When Ag₃AsSe₄ [Pmn2₁, orthorhombic] is calculated with an optimally tuned hybrid (PBE-based, with a spin-orbit correction), the calculated difference between the minimum direct gap and the fundamental gap with the optimally tuned hybrid functional is 0.00 eV.
When Tb₂W₂C₃ [C2/m, monoclinic] is calculated with r2SCAN, the D_calc is 11.51 g/cm³, the energy relative to competing phases is -28 meV/atom and the electronic DOS g(EF) is 0.21 per eV per atom.
When a corundum-type titanium(III) oxide(011̄2) slab is calculated with r2SCAN, the E_surf is 1.26 J/m2.
When the (101) surface of BaSeF [Cmce] is calculated with r2SCAN+rVV10, the E_surf is 0.59 J/m2.
When beta-thorium disilicide is calculated with r2SCAN, the rigidity modulus is 51 GPa and the elastic modulus is 133 GPa.
We ran HSE06 on La₃Mn₂Sb₃O₁₄ [R3̄m, rhombohedral] and found that its calculated minimum direct band gap is 2.57 eV, its D_calc is 6.34 g/cm³ and its energy relative to competing phases is -22 meV/atom.
We ran r2SCAN on MnPt₇Ge₂ [I4/mmm, tetragonal] and found that its bulk modulus is 207 GPa.
We ran r2SCAN on Fe₂Cd [Fd3̄m, cubic] and found that its bulk modulus is 114 GPa.